Calculated properties

Q: What does ωB97M-V/C-PCM//B3LYP-D4 give for the acid-hydrolytic rupture of the Si–N linkage of Si(NH₂)₃-NH₂ (a molecular model of silicon nitride) by H₃O⁺ in aqueous media (etchant 1 mol dm⁻³, 1 additional explicit solvent water, associative mechanism) (remark: this method missed its lab check; with so few waters the barrier may be far off; ωB97M-V's Si-N barriers are far below those from measured etch rates)?
A: The ΔG‡ at 25 °C (maximum rise in G from the reactants or any prior minimum) is 30.7 kJ mol⁻¹ and the lg(k/s⁻¹) per bond from Eyring theory at 25 °C and c(etchant) = 1 mol/L is 7.4.

Task: estimate the ωB97M-V/C-PCM//B3LYP-D4 result for the aqueous cleavage of the Ga-N bond of Ga(OH)F(H2O)-NHGa(OH)2(H2O) (a cluster model of GaN) by F⁻ (3 further explicit waters, etchant at 1 mol/L, a path on which the metal first binds the new group) (remark: this method missed its lab check; the metal has fewer neighbors than in many solids, so may react far more easily than its film; the metal may hold too few waters; ωB97M-V's barriers on metals are below measured ones; forms with a further bridge, which can be much lower, were left out).
Answer: ΔG‡ at 25 °C (maximum rise in G from the reactants or any prior minimum) 39.7 kJ mol⁻¹ and lg(k/s⁻¹) per bond from Eyring theory at 25 °C and c(etchant) = 1 mol/L 5.8

Task: estimate the ωB97M-V/SMD//B3LYP-D4 result for the aqueous cleavage of the Si-Si bond of Si(OSiH3)(SiH3)(OH)-SiH3 (a cluster model of silicon with oxygen) by F⁻ (3 further explicit waters, etchant at 1 mol/L, an alternative to the lowest path found, associative path) (remark: this method missed its lab check; rough, as a constrained structure stands in for a saddle).
Answer: ΔG‡ at 25 °C (maximum rise in G from the reactants or any prior minimum) 41.4 kJ mol⁻¹

Q: What does ωB97M-V/C-PCM//B3LYP-D4 give for the aqueous cleavage of the Ge-Ge bond of Ge(GeH3)2(OH)-GeH3 (a cluster model of germanium) by F⁻ with NH4⁺ (3 further explicit waters, etchant at 1 mol/L, its parts already together, an alternative to the lowest path found, associative path) (remark: this method missed its lab check; rough, as a constrained structure stands in for a saddle; ωB97M-V's barriers for Ge and SiGe are far above those from measured etch rates)?
A: The ΔG‡ at 25 °C (maximum rise in G from the reactants or any prior minimum) is 129.5 kJ mol⁻¹.

Task: estimate the LC-ωPBE-D3(BJ)/SMD//B3LYP-D4 result for the aqueous cleavage of the Ge-O bond of Ge(OH)F2-OSiH3 (a cluster model of SiGe's oxide) by HF2⁻ (3 further explicit waters, etchant at 1 mol/L, an alternative to the lowest path found, associative path) (remark: this method missed its lab check; rough, as a constrained structure stands in for a saddle).
Answer: ΔG‡ at 25 °C (maximum rise in G from the reactants or any prior minimum) 40.8 kJ mol⁻¹

Q: What does ωB97M-V/C-PCM//B3LYP-D4 give for the reaction of the HF₂⁻ anion with Ge(OH)–OGeOH (model compound for GeO) that cleaves the Ge–O linkage in water (3 additional explicit water molecules, 1 M etchant, associative pathway, not the lowest path found) (remark: this method missed its lab check; rough, as a constrained structure stands in for a saddle)?
A: The ΔG‡ at 25 °C (maximum rise in G from the reactants or any prior minimum) is 60.3 kJ mol⁻¹.

Q: What does ωB97M-V/C-PCM//B3LYP-D4 give for the reaction of the OH⁻ anion with GaCl₂(H₂O)–NHGa(OH)₂(H₂O) (model compound for GaN) that cleaves the Ga–N linkage in water (with 3 extra water molecules treated explicitly, 1 mol L⁻¹ etchant, via hydrolysis) (remark: this method missed its lab check; the metal has fewer neighbors than in many solids, so may react far more easily than its film; the metal may hold too few waters; ωB97M-V's barriers on metals are below measured ones; forms with a further bridge, which can be much lower, were left out)?
A: The ΔG‡ at 25 °C (maximum rise in G from the reactants or any prior minimum) is 53.5 kJ mol⁻¹ and the lg(k/s⁻¹) per bond from Eyring theory at 25 °C and c(etchant) = 1 mol/L is 3.4.

Task: estimate the r²SCAN-D4/SMD//B3LYP-D4 result for Si–O bond cleavage in SiF₃-OZr(OH)₃ (zirconium silicate cluster model) by HF₂⁻ in aqueous solution (3 additional explicit water molecules, 1 M etchant, associative pathway, not the lowest path found) (remark: this method missed its lab check; the metal has fewer neighbors than in many solids, so may react far more easily than its film; the metal may hold too few waters; forms with a further bridge, which can be much lower, were left out).
Answer: ΔG‡ at 25 °C (maximum rise in G from the reactants or any prior minimum) 58.0 kJ mol⁻¹

Task: estimate the ωB97M-V/C-PCM//B3LYP-D4 result for the reaction of the OH⁻ anion with Zr(OH)₃–OZr(OH)₃ (model compound for ZrO₂) that cleaves the Zr–O linkage in water (with 4 extra water molecules treated explicitly, 1 mol L⁻¹ etchant, via hydrolysis) (remark: this method missed its lab check; the metal has fewer neighbors than in many solids, so may react far more easily than its film; the metal may hold too few waters; ωB97M-V's barriers on metals are below measured ones; forms with a further bridge, which can be much lower, were left out).
Answer: ΔG‡ at 25 °C (maximum rise in G from the reactants or any prior minimum) 43.8 kJ mol⁻¹ and lg(k/s⁻¹) per bond from Eyring theory at 25 °C and c(etchant) = 1 mol/L 5.1

Task: estimate the ωB97M-V/C-PCM//B3LYP-D4 result for the aqueous oxidation of the Si-Si bond of SiF3-SiH2OH (a cluster model of silicon) by HO2⁻ (3 further explicit waters, etchant at 1 mol/L, an alternative to the lowest path found, multistep oxidation) (remark: this method missed its lab check).
Answer: ΔG‡ at 25 °C (maximum rise in G from the reactants or any prior minimum) 74.5 kJ mol⁻¹

Q: What does r²SCAN-D4/SMD//B3LYP-D4 give for H₃O⁺-assisted cleavage of the Ge–N bond in GeF₃-NH₂ (a model cluster for the oxidized germanium nitride surface) by HF in water (associative mechanism, not the lowest pathway located, 3 additional explicit waters, preformed etchant complex at 1 mol/L) (remark: this method missed its lab check; rough, as a constrained structure stands in for a saddle)?
A: The ΔG‡ at 25 °C (maximum rise in G from the reactants or any prior minimum) is 98.4 kJ mol⁻¹.

Task: estimate the PBE0-D3(BJ)/SMD//B3LYP-D4 result for the Si-O bond cleavage of Si(OH)₂F-OH by aqueous OH⁻ (3 additional explicit H₂O, etchant at 1 mol L⁻¹, associative reaction path) (remark: this method missed its lab check).
Answer: ΔG‡ at 25 °C (maximum rise in G from the reactants or any prior minimum) 52.4 kJ mol⁻¹ and lg(k/s⁻¹) per bond from Eyring theory at 25 °C and c(etchant) = 1 mol/L 3.6

Task: estimate the ωB97M-V/C-PCM//B3LYP-D4 result for the aqueous cleavage of the Si-Si bond of Si(OH)3-SiH2PH2 (a cluster model of phosphorus-doped silicon) by F⁻ (3 additional explicit H₂O, etchant at 1 mol L⁻¹, associative reaction path) (remark: this method missed its lab check).
Answer: ΔG‡ at 25 °C (maximum rise in G from the reactants or any prior minimum) 33.3 kJ mol⁻¹ and lg(k/s⁻¹) per bond from Eyring theory at 25 °C and c(etchant) = 1 mol/L 7.0

Task: estimate the ωB97M-V/C-PCM//B3LYP-D4 result for the attack of acetic acid on the Si-N bond of the silicon nitride model cluster Si(NHSiH₃)₂(OH)-NHSiH₃ in aqueous solution, cleaving that bond (3 additional explicit water molecules, 1 M etchant, associative pathway, not the lowest path found) (remark: this method missed its lab check; ωB97M-V's Si-N barriers are far below those from measured etch rates).
Answer: ΔG‡ at 25 °C (maximum rise in G from the reactants or any prior minimum) 75.1 kJ mol⁻¹

Q: What does r²SCAN-D4/SMD//B3LYP-D4 give for H₃O⁺-assisted cleavage of the Y–O bond by HF in water for the YCl₂(H₂O)-OY(OH)₂(H₂O) cluster model of Y₂O₃ (3 extra explicit H2O, [preassociated etchant] = 1 M, via initial coordination of the entering group to the metal) (remark: this method missed its lab check; the metal has fewer neighbors than in many solids, so may react far more easily than its film; the metal may hold too few waters; ωB97M-V's barriers on metals are below measured ones; forms with a further bridge, which can be much lower, were left out)?
A: The ΔG‡ at 25 °C (maximum rise in G from the reactants or any prior minimum) is 30.9 kJ mol⁻¹ and the log10 of the reaction rate per bond in 1/s from the Eyring equation at 25 °C with the preassociated etchant complex at 1 M is 7.4.

Task: estimate the PBE0-D3(BJ)/SMD//B3LYP-D4 result for the wet-etch reaction in which liquid water breaks the Ge-Ge bond of germanium modeled as a GeH₂(GeH₃)-GeH₃ cluster (no-adduct direct mechanism, +1 explicit H2O, neat water) (remark: this method missed its lab check; a lower path may exist; ωB97M-V's barriers for Ge and SiGe are far above those from measured etch rates).
Answer: ΔG‡ at 25 °C (maximum rise in G from the reactants or any prior minimum) 186.7 kJ mol⁻¹ and log10 of the pseudo-first-order Eyring rate constant per bond in s⁻¹ at 25 °C in pure water -19.9

Task: estimate the r²SCAN-D4/SMD//B3LYP-D4 result for the oxidation of the Cd–Te bond in the CdTe cluster model Cd(OH)(H₂O)₂-TeH by Br₂ in aqueous solution (3 more waters included explicitly, 1 mol dm⁻³ etchant, oxidation proceeds stepwise) (remark: this method missed its lab check; rough, as its top isn't a saddle; the metal has fewer neighbors than in many solids, so may react far more easily than its film; the metal may hold too few waters; ωB97M-V's barriers on metals are below measured ones).
Answer: ΔG‡ at 25 °C (maximum rise in G from the reactants or any prior minimum) 15.8 kJ mol⁻¹ and lg(k/s⁻¹) per bond from Eyring theory at 25 °C and c(etchant) = 1 mol/L 10.0

Q: What does DLPNO-CCSD(T)/CBS//B3LYP-D4 plus ωB97M-V/SMD solvation give for aqueous hydrolysis of the silicon–nitrogen bond by H2O in silicon nitride modeled as the Si(NH₂)₃-NH₂ cluster (associative mechanism in pure water, 2 extra explicit H2O, alternative to the lowest-energy path found) (remark: this method missed its lab check; ωB97M-V's Si-N barriers are far below those from measured etch rates)?
A: The ΔG‡ at 25 °C (maximum rise in G from the reactants or any prior minimum) is 89.8 kJ mol⁻¹.

Q: What does LC-ωPBE-D3(BJ)/SMD//B3LYP-D4 give for the aqueous oxidation of the Si-Ge bond of Si(OH)F2-GeH3 (a cluster model of SiGe) by peracetic acid (3 further explicit waters, etchant at 1 mol/L, multistep oxidation) (remark: this method missed its lab check; ωB97M-V's barriers for Ge and SiGe are far above those from measured etch rates)?
A: The ΔG‡ at 25 °C (maximum rise in G from the reactants or any prior minimum) is 81.9 kJ mol⁻¹ and the lg(k/s⁻¹) per bond from Eyring theory at 25 °C and c(etchant) = 1 mol/L is -1.5.

Task: estimate the LC-ωPBE-D3(BJ)/SMD//B3LYP-D4 result for the aqueous oxidation of the Ge-Ge bond of GeH2(OH)-GeH3 (a cluster model of germanium) by H2SO5 (3 further explicit waters, etchant at 1 mol/L, its parts already together, multistep oxidation) (remark: this method missed its lab check; B3LYP-D4 and ωB97M-V disagree, so the saddle may be misplaced; ωB97M-V's barriers for Ge and SiGe are far above those from measured etch rates).
Answer: ΔG‡ at 25 °C (maximum rise in G from the reactants or any prior minimum) 138.1 kJ mol⁻¹ and log10 of the reaction rate per bond in 1/s from the Eyring equation at 25 °C with the preassociated etchant complex at 1 M -11.4

Q: What does ωB97M-V/SMD//B3LYP-D4 give for the aqueous cleavage of the Si-Ge bond of SiH-Ge at a corner of a ten-atom cage cut from silicon and capped with H, as on a (111) face, with Si elsewhere (a cluster model of SiGe) by water (neat H₂O, associative path, 3 added explicit H₂O) (remark: this method missed its lab check; rough, as its top isn't a saddle; ωB97M-V's barriers for Ge and SiGe are far above those from measured etch rates)?
A: The ΔG‡ at 25 °C (maximum rise in G from the reactants or any prior minimum) is 115.8 kJ mol⁻¹ and the log10 of the pseudo-first-order Eyring rate constant per bond in s⁻¹ at 25 °C in pure water is -7.5.

Task: estimate the r²SCAN-D4/SMD//B3LYP-D4 result for the scission of the Si-N bond of Si(OH)₃-NH₂ (a Si3N4 model cluster) by HF₂⁻ in aqueous solution (no further explicit waters, etchant at 1 mol/L, an alternative to the lowest path found, associative path) (remark: this method missed its lab check; with so few waters the barrier may be far off; ωB97M-V's Si-N barriers are far below those from measured etch rates).
Answer: ΔG‡ at 25 °C (maximum rise in G from the reactants or any prior minimum) 53.2 kJ mol⁻¹

Q: What does ωB97M-V/C-PCM//B3LYP-D4 give for the aqueous-phase oxidation of SiF₂-Si at its Si-Si bond (edge site, H-passivated Si10 cluster, (100) model) by H₂O₂ with NH₃ (3 further explicit H2O molecules, [etchant] 1 M, preassociated, alternative path, multistep oxidation pathway) (remark: this method missed its lab check)?
A: The ΔG‡ at 25 °C (maximum rise in G from the reactants or any prior minimum) is 45.4 kJ mol⁻¹.

Q: What does ωB97M-V/SMD//B3LYP-D4 give for the aqueous cleavage of the Si-H bond of Si(SiH3)3-H (a cluster model of silicon) by OH⁻ (6 further explicit waters, etchant at 1 mol/L, associative path) (remark: this method missed its lab check)?
A: The ΔG‡ at 25 °C (maximum rise in G from the reactants or any prior minimum) is 78.8 kJ mol⁻¹, the lg(k/s⁻¹) per bond from Eyring theory at 25 °C and c(etchant) = 1 mol/L is -1.0 and the decimal logarithm of the second-order Eyring rate coefficient per bond in dm³ mol⁻¹ s⁻¹ at 25 °C and infinite dilution is -1.0.